Ag2 O5 Si2 (Pbcn); HSE06; calculated band gap 2.87 eV
Ag1 Cs3 O8 P2 (C2/m); HSE06; calculated band gap 1.89 eV
K1 O9 U3 (Cmmm); HSE06; calculated band gap 2.80 eV
WN2 (Fd-3m); HSE06; calculated band gap 1.40 eV
Cs3 Pa1 Sc2 Se6 (C2/m); HSE06; calculated band gap 0.00 eV
CoH<sub>4</sub>C<sub>6</sub>O<sub>3</sub> (P-1); r²SCAN+rVV10; calculated band gap 2.99 eV
Na4ScNp3S8 (R-3m); HSE06; calculated band gap 1.12 eV
La2Pt3Cu (Fmmm); r2SCAN; calculated band gap 0.00 eV
Ba3 Ga2 Sn4 (C2/m); HSE06; calculated band gap 0.00 eV
C<sub>8</sub>H<sub>30</sub>N<sub>4</sub>O<sub>24</sub>Sc<sub>2</sub> (P-1); HSE06; calculated band gap 5.22 eV
Br6 K1 Na1 Tc1 (P-31c); HSE06; calculated band gap 2.91 eV
F4 Mg1 Sn1 (P-1); HSE06; calculated band gap 4.67 eV
F9 Pd1 Tl3 Zn2 (P-3m1); HSE06; calculated band gap 3.49 eV
C<sub>10</sub>H<sub>6</sub>N<sub>6</sub>O<sub>3</sub> (P-1); HSE06; calculated band gap 3.10 eV
Ag2 Br2 Cl1 Cs1 (Cmcm); HSE06; calculated band gap 3.52 eV
Ni1 O3 Pd1 (R-3); HSE06; calculated band gap 2.80 eV